Simulation summary

boron carbide (Cm), Zn in an interstitial position (Zn$_{\mathrm{i}}$), μ$_i$ = μ$_i$(pure element) for every species by r2SCAN with HSE06 band edges (remark: a lower state may be missing; not checked against measurements) -> formation energy with Fermi level in mid gap 5.42 eV, most stable charge with Fermi level in mid gap 2 e
an O vacancy holding one H in amorphous Ga-Zn oxide (Ga:Zn = 2:1), mean over sites by HSE (remark: a learned potential made the glass; not checked against measurements; leaves out levels buried in the valence band, so may be too shallow; some of its traps are shallow in r2SCAN, and may ionise in a larger cell) -> filled Kohn-Sham defect level relative to the conduction band minimum (charge -1) -1.74 eV
gas-phase ion-pair formation e⁻ + Si(NH2)(OMe)2 → Si(OMe)2⁺ + NH2⁻ + e⁻ by PBE0-D3(BJ)//ωB97X-D3(BJ) (remark: not checked against measurements) -> thermochemical threshold energy at 0 K 10.41 eV
hydroxylated (101) surface of α-cristobalite SiO$_2$, 4.9 OH nm⁻², all single silanols, reaction O-H* + W(NtBu)2(NMe2)2 → O-W(NtBu)2(NMe2)* + HNMe2 (first ligand exchange), A = 1.63 nm² per surface cell by r2SCAN+rVV10 -> zero-point correction to the activation barrier (from the adsorbed state) -0.07 eV, zero-point correction to the transition-state energy (relative to the separated reactants) -0.06 eV, zero-point correction to the adsorption energy before reaction 0.01 eV, zero-point correction to the reaction energy (from the separated reactants to the separated products) 0.00 eV